Computed values

| Compound | Space group | Method | Formation energy [eV per atom] |
|---|---|---|---|
| Cs5Co3O8 | I-4 | r2SCAN+U | -1.31 |
| HgB3O5 | P-1, #2 | r2SCAN+rVV10 | -2.18 |
| Mg2NCl | P63/mmc, #194 | r2SCAN meta-GGA | -1.38 |
| half-Heusler NbRuSb | F-43m, #216 | optB86b-vdW | -0.37 |
| CaPtGa | Pnma, #62 | r2SCAN meta-GGA | -0.99 |
| ZrFe4Zn4Al4 | I4/mmm, #139 | r2SCAN meta-GGA | -0.21 |
| Co3Fe3O8 | R-3m, #166 | r2SCAN meta-GGA | -1.46 |
| Cs2SrCaBr6 | P21/c | r2SCAN+rVV10 | -2.27 |
| Rb4Cu2Sb3Te8 | P-3m1, #164 | r2SCAN meta-GGA | -0.55 |
| TiP2S6 | Fdd2, #43 | r2SCAN meta-GGA | -0.70 |
| BaAuRuO5 | Cmcm | r2SCAN meta-GGA | -1.48 |
| TbLuCl6 | P-6, #174 | vdW-DF-cx | -2.42 |